When GaAl4PN4 (P1) is calculated with PBEsol (remark: doubtful), the hole mass (harmonic mean over directions) is 1.248 m_e. When Pb2BiInS5 (Cmc21) is calculated with PBEsol, the hole mass (harmonic mean over directions) is 0.452 m_e, the shear modulus (Hill average) is 19.92 GPa, the Young's modulus (Hill average) is 51.92 GPa, the Poisson's ratio (Hill average) is 0.303 and the longitudinal speed of sound in a polycrystal is 3.196 km/s. We ran WC on Rb3AlH6 (Fm-3m) (remark: doubtful) and found that its hole mass (harmonic mean over directions) is 1.723 m_e. When Mg4Te3O (P-43m) is calculated with r2SCAN, the hole mass (harmonic mean over directions) is 0.542 m_e. We ran LDA on ordered Mg2Si0.5Ge0.5O4 (F-43m) and found that its hole mass (harmonic mean over directions) is 2.114 m_e. We ran r2SCAN+D3(BJ)-ATM on La4Y2O9 (P-3m1) and found that its hole mass (harmonic mean over directions) is 2.132 m_e. When NaSrScF6 (P312) is calculated with r2SCAN (remark: doubtful), the hole mass (harmonic mean over directions) is 7.315 m_e. We ran LDA on Al3P2As (P63mc) and found that its hole mass (harmonic mean over directions) is 0.351 m_e. When ordered Hg0.2Zn0.8S0.2Se0.8 (I-4m2) is calculated with r2SCAN+rVV10, the hole mass (harmonic mean over directions) is 0.274 m_e. When CdZn2Te3 (Cc) is calculated with MN15-L, the hole mass (harmonic mean over directions) is 0.224 m_e. When Na5CuO4 (C2/m) is calculated with PBEsol (remark: doubtful), the hole mass (harmonic mean over directions) is 7.476 m_e. We ran r2SCAN+rVV10 on K2NaAsBr2Cl4 (I4/mmm) (remark: doubtful) and found that its hole mass (harmonic mean over directions) is 2.376 m_e.